Calculated properties

At the PBEsol level, NaCa₂NTe [P4/mmm] shows a compression modulus of 53 GPa. At the r2SCAN level, HfTa₂C₃ [Cmcm] shows a compression modulus of 306 GPa. According to r2SCAN, spinel Y₂ZnSe₄ has a compression modulus of 61 GPa. At the r²SCAN+rVV10 level, KCuS [Cmcm] shows a compression modulus of 23 GPa.